Computed values

a free-standing (101) slab of polar orthorhombic (Pca21) HfO2 with 8 cation layers (polar axis c, bare) was studied in r²SCAN+rVV10 (remark: not checked against measurements; includes the effect of the field from its faces' net charge; it may have no barrier to the lower form; only metastable), where its excess energy per surface area (mean of both faces, relative to the crystal) equals 2.370 J/m², its energy relative to the bulk monoclinic (P21/c) phase equals 717.7 meV per cation and its energy above the lowest structure found for this film equals 6 meV per cation.

a free-standing (101) slab of polar orthorhombic (Pca21) Hf0.5Zr0.5O2 with 8 cation layers (polar axis c, Hf and Zr in alternate planes, at +3% biaxial strain, with 1 × (OH⁻ added on the positive face and H⁺ added on the negative face) per 39 Å² cell) was studied in LDA on r²SCAN+rVV10 geometries (remark: not checked against measurements; includes the effect of the field from its faces' net charge), where its excess energy per surface area (mean of both faces, relative to the equally strained crystal and free H2O at 0 K) equals 1.299 J/m², its energy relative to the bulk monoclinic (P21/c) phase without strain and free H2O at 0 K equals 536.0 meV per cation and its energy change from the bare film (per pair of charges put on the faces, taking up H2O, negative if favorable) equals -2.389 eV.